Computed values

1. CdIn2O4 [P-42m]: B3LYP calculated band gap 2.35 eV
2. Ni4GaAlSn2 [Pmmm]: HSE density of states within about 0.2 eV of the Fermi level 0.194 states/eV per atom